| Compound | Case | Method | Remark | Vacuum-level shift upon adsorption (vs. the adsorbate-free surface) [eV] |
|---|---|---|---|---|
| (101) face of alpha-cristobalite SiO₂ carrying 4.9 hydroxyls per square nanometre as single silanols | adsorbed product of the step O-WF5* + Si2H6 → O-WHF4* + SiH2(SiH3)F (earlier: WF6 binds at O-H and loses F as HF), adsorbate coverage of 0.61 per nm² | r2SCAN on r2SCAN+rVV10 geometries | the product may have lower forms | 0.36 |